{"formula": "TlCeIn2Br6", "sg": "R3", "xc": "r2SCAN+U", "ΔE_hull [meV per atom]": 50, "crystallographic density D_x [g/cm^3]": 4.38}
{"formula": "C5H5NICl", "sg": "P-1", "xc": "r2SCAN+rVV10", "ΔE_hull [meV per atom]": 252, "E_coh [eV/atom]": 4.54, "crystallographic density D_x [g/cm^3]": 2.28, "DFT+SOC formation energy [eV/atom]": -0.096}
{"formula": "ordered K1.5Na0.5PuO3", "sg": "C2/m", "xc": "r²SCAN", "ΔE_hull [meV per atom]": 0.0, "E_coh [eV/atom]": 4.84, "crystallographic density D_x [g/cm^3]": 6.12, "DFT+SOC formation energy [eV/atom]": -2.600}
{"formula": "RbH2SI", "sg": "Pmma", "xc": "r2SCAN+rVV10", "ΔE_hull [meV per atom]": 34, "E_coh [eV/atom]": 2.76, "crystallographic density D_x [g/cm^3]": 2.66, "DFT+SOC formation energy [eV/atom]": -0.750}